## adsorbed Pt monomer on the clean (001) surface of beta-Mo2N, unreacted on the surface
GGA-PBEsol results
remark: the same calculation in r2SCAN+rVV10 missed its lab check; the program warned about an electronic state
energy released on adsorbing a free atom from vacuum (positive if exothermic): 6.43 eV

## single W atom adsorbed on clean GaN(10-10), unreacted on the surface
GGA-PBEsol results
remark: the same calculation in r2SCAN+rVV10 missed its lab check
energy released on adsorbing a free atom from vacuum (positive if exothermic): 4.93 eV

## isolated molybdenum atom adsorbed on pristine monoclinic HfO2(-111), unreacted on the surface
rev-vdW-DF2 results
remark: the same calculation in r2SCAN+rVV10 missed its lab check; rests on an intact structure that is metastable against reacting with the surface
energy released on adsorbing a free atom from vacuum (positive if exothermic): 1.43 eV

## single Cu adatom on 1L-MoS2, unreacted on the surface
GGA-PBEsol results
remark: the same calculation in r2SCAN+rVV10 missed its lab check
energy released on adsorbing a free atom from vacuum (positive if exothermic): 1.80 eV